{"compound": "molybdenum (Mo)", "space_group": "Im-3m", "system": "randomly distributed substitutional Ga on Mo sites, 3.0 defects per 100 lattice sites, static lattice, directionally averaged", "method": "PBEsol + Kubo-Greenwood", "residual resistivity ρ0 [μΩ-cm]": 19.4, "ratio of residual resistivity ρ0 to defect content [μΩ cm per % of sites]": 6.5}
{"compound": "Cu", "space_group": "Fm-3m", "system": "randomly placed Nb atoms on Cu sites, 2.9 per 100 lattice sites, atoms at rest, averaged over directions", "method": "PBEsol + Kubo-Greenwood", "residual resistivity ρ0 [μΩ-cm]": 39.8, "ratio of residual resistivity ρ0 to defect content [μΩ cm per % of sites]": 14}